Computed values

1. NbSn3S8 (niobium tin sulfide), nanosheet: DFT (r2SCAN) electron work function 5.81 eV
2. CoPtNi2Si5 (space group P3m1), (11-20) surface, 3.7 Å film: DFT (r2SCAN) mean distance to the closest neighbouring atom 2.253 Å, film thickness t from the outermost nuclear positions 2.855 Å, shortest interatomic distance d_min 2.211 Å
3. Mg-Zn compound Mg5Zn (space group R32, No. 155), (10-10) surface, film thickness 4.6 Å: hybrid DFT (HSE06) computed band gap Eg 0.00 eV
4. Mg-Zn compound MgZn2 (space group C2/c, No. 15), (001) surface, film thickness 7.2 Å: DFT (PBEsol) electron work function 3.82 eV